Computed values

At the r²SCAN level, Co1 Y1 Zn1 [Pnma] shows an average Bader volume per Y atom of 15.9 Å^3, an average Bader volume per Co atom of 19.9 Å^3 and an average Bader volume per Zn atom of 18.2 Å^3.

According to r²SCAN, I1 O6 Pt1 Tl1 [P312] has an average Bader charge of Tl of 0.90 e, an average Bader charge of Pt of 1.66 e, an average Bader charge of I of 3.43 e and an average Bader charge of O of -1.00 e.

According to r²SCAN, MgZr [P4/nmm] has a B_0 of 58 GPa.

At the r²SCAN level, Ga2 Mg1 O6 Sn1 [R3] shows an electron effective mass m* of 0.28 m_0.